Calculated properties

La₄SiSeS₂ [P2/m] was studied in r²SCAN, where its electron-phonon resistivity at 300 K equals 26 μΩ·cm.

Within GGA-PBEsol, AlZn₂Ba [R3̄m] is found to have an electron-phonon resistivity at 300 K of 38 μΩ·cm.

Within GGA-PBEsol, TiTaN₂ [Pmma] (at the lattice parameters of TaMoN₂) is found to have an electron-phonon resistivity at 300 K of 20 μΩ·cm.

Within r²SCAN, PtIrTi [P6₃/mmc] is found to have an electron-phonon resistivity at 300 K of 40 μΩ·cm.

Al₅Co₄Nb [P4/mmm] was studied in GGA-PBEsol, where its electron-phonon resistivity at 300 K equals 11 μΩ·cm.

Within GGA-PBEsol, ScCa₂N₃ [Immm] (remark: doubtful: a missing or small moment may come from starting with too little spin, or none) is found to have an electron-phonon resistivity at 300 K of 29 μΩ·cm.

Within GGA-PBEsol, InZn₂PdSr [Imm2] is found to have an electron-phonon resistivity at 300 K of 20 μΩ·cm.

B27 TiSi ((001) in-plane biaxial strain of +1%, no out-of-plane cell relaxation) was studied in GGA-PBEsol, where its electron-phonon resistivity at 300 K equals 21 μΩ·cm. When unstrained TiSi (B27, Pnma) is measured, the resistivity is 61 μΩ cm.